Formula	Space group	Case	Functional	Remark	Result
rhombohedral AlInAsSb	R3m	in the unit cell of GaAlAsSb	PET-OMAD-S (machine-learned potential)	without LO-TO splitting	ω_max(Γ) 383 1/cm
rhombohedral Cd₄S₃Se	R3̄m	1.5 GPa	PET-OMAD-S (machine-learned potential)	-	average volume per atom 20.0 Å^3/atom
IrAsI	-	sheet, -3% biaxial strain in its plane	PBE	doubtful	vacuum work function 4.44 eV
orthorhombic AgCoC₂	Amm2	-	PBE	-	magnetic moment per atom 0.34 μ_B/atom